Simulation summary

| crystal | system | method | remark | result |
|---|---|---|---|---|
| wurtzite-type AlN with calcium substituted on 16.7% and zirconium on 16.7% of the cation sites | (0001) film at 0% biaxial strain, one quasi-random Al32Ca8Zr8N48 cell | DFT (LDA) | not checked against measurements | a-axis length 3.285 Å; lattice constant c 5.085 Å |
| nitrogen incorporated in place of oxygen in an amorphous In-Zn-O network (In-to-Zn ratio of 5 to 1) | - | HISS | a learned potential made the glass; not checked against measurements, and a related check on crystals missed; the sites that gave a value needn't be typical | standard deviation over sites of the reaction energy for filling the O vacancy from ½N₂ (charge +2 when empty, -1 when filled, Fermi level at the CBM) 0.65 eV; standard deviation over sites of the reaction energy for filling the O vacancy from ½N₂ (charge 0 when empty, -1 when filled, Fermi level at the CBM) 0.90 eV |